tetragonal Pb2Rh (I4/mcm, no. 140) by Ziman's formula (on r²SCAN's electron-phonon coupling, with PBEsol's spin-orbit correction) → phonon-limited TCR at room temperature (r2SCAN, including any SOC correction) 0.340 % per K
trigonal Ge2Te3 (P-3m1, no. 164) by Ziman's formula (on r²SCAN's electron-phonon coupling, with PBEsol's spin-orbit correction) → phonon-limited TCR at room temperature (r2SCAN, including any SOC correction) 0.342 % per K